First-principles data

crystal & system & functional & remark & initial-state O 1s binding energy relative to the average for oxygen in the defect-free film [eV] & initial-state O 1s core-level binding energy shift relative to the same atom in the defect-free structure [eV] \\
\hline
underdense amorphous InGaZnO$_4$ of density 5.53 g/cm³ & O atom (bonded to 1 In, 1 Ga and 2 Zn; 2.87 Å from the defect) at interstitial H (charge -1; as a hydroxyl; nearest metals Zn at 2.3 Å, Zn at 2.4 Å, Ga at 3.0 Å, In at 3.0 Å and Zn at 3.0 Å) & r2SCAN & not checked against measurements; a learned potential made the glass; metals trap two of the electrons, and in HSE06 such forms are almost never as stable as charge +1; includes a lasting rearrangement of the glass; without the cell's charged background, about 0.2 eV higher per unit of positive charge; with the core hole its sign may differ & 0.35 & -0.40 \\
amorphous In-Ga-Zn oxide (In:Ga:Zn = 4:2:3) & O atom (bonded to 1 In, 2 Ga and 1 Zn; 3.01 Å from the defect) at an O vacancy holding one H (charge +1; as H on metal; the missing O was bonded to 2 In and 1 Ga; nearest metals Ga at 1.7 Å, In at 2.2 Å, In at 2.3 Å, Zn at 2.7 Å and Zn at 3.5 Å) & r2SCAN & not checked against measurements; a learned potential made the glass; without the cell's charged background, about 0.2 eV higher per unit of positive charge; with the core hole its sign may differ & 0.30 & -0.02 \\
amorphous oxide of In and Ga in the atomic ratio 1:1 & O atom (bonded to 1 In and 2 Ga; 2.82 Å from the defect) at an O vacancy holding one H (charge +1; as H on metal; the missing O was bonded to 2 In and 1 Ga; nearest metals In at 1.8 Å, In at 2.0 Å, Ga at 2.8 Å, In at 3.6 Å and Ga at 3.7 Å) & r2SCAN & not checked against measurements; a learned potential made the glass; includes a lasting rearrangement of the glass; without the cell's charged background, about 0.2 eV higher per unit of positive charge; with the core hole its sign may differ & 0.21 & -0.04 \\
amorphous In-Ga-Zn oxide (In:Ga:Zn = 1:1:4) & O atom (bonded to 2 Ga and 2 Zn; 3.13 Å from the defect) at an O vacancy (charge +2; the missing O was bonded to 1 In, 1 Ga and 2 Zn; nearest metals Zn at 1.7 Å, Zn at 2.1 Å, Ga at 2.3 Å, In at 2.7 Å and Zn at 3.1 Å) & r2SCAN & not checked against measurements; a learned potential made the glass; without the cell's charged background, about 0.2 eV higher per unit of positive charge; with the core hole its sign may differ & 1.06 & 0.17 \\
amorphous multicomponent oxide with In, Ga and Zn cations in a mole ratio of 10:1:1 & O atom (bonded to 3 In and 1 Zn; 3.09 Å from the defect) at interstitial H (charge -1; as a hydroxyl; nearest metals Zn at 2.5 Å, In at 2.6 Å, In at 2.7 Å, In at 3.4 Å and In at 3.6 Å) & r2SCAN & not checked against measurements; a learned potential made the glass; it may ionize in a larger cell; metals trap two of the electrons, and in HSE06 such forms are almost never as stable as charge +1; includes a lasting rearrangement of the glass; without the cell's charged background, about 0.2 eV higher per unit of positive charge; with the core hole its sign may differ & 0.11 & -0.23 \\
amorphous oxide of Ga and Zn in the atomic ratio 5:1 & O atom (bonded to 2 Ga and 1 Zn; to 3 Ga and 1 Zn without the defect; 1.91 Å from the defect) at an O vacancy holding one H (charge +1; as H on metal; the missing O was bonded to 3 Ga; nearest metals Ga at 1.7 Å, Ga at 1.8 Å, Ga at 2.2 Å, Ga at 3.5 Å and Ga at 3.5 Å) & r2SCAN & not checked against measurements; a learned potential made the glass; without the cell's charged background, about 0.2 eV higher per unit of positive charge; with the core hole its sign may differ & 0.21 & 0.31 \\
amorphous oxide of In and Zn in the atomic ratio 5:1 & O atom (bonded to 3 In and 1 Zn; 3.01 Å from the defect) at an O vacancy (charge 0; the missing O was bonded to 3 In; nearest metals In at 1.9 Å, In at 2.5 Å, In at 2.5 Å, In at 3.1 Å and In at 3.3 Å) & r2SCAN & not checked against measurements; a learned potential made the glass; it may ionize in a larger cell; with the core hole its sign may differ & 0.47 & 0.14 \\
amorphous multicomponent oxide with In, Ga and Zn cations in a mole ratio of 1:2:1 & O atom (bonded to 1 In and 2 Ga; 3.03 Å from the defect) at an O vacancy holding one H (charge +1; as H on metal; the missing O was bonded to 1 In and 2 Ga; nearest metals Ga at 1.8 Å, In at 1.9 Å, Ga at 2.2 Å, Ga at 3.6 Å and Ga at 3.7 Å) & r2SCAN & not checked against measurements; a learned potential made the glass; includes a lasting rearrangement of the glass; without the cell's charged background, about 0.2 eV higher per unit of positive charge; with the core hole its sign may differ & -0.29 & 0.14 \\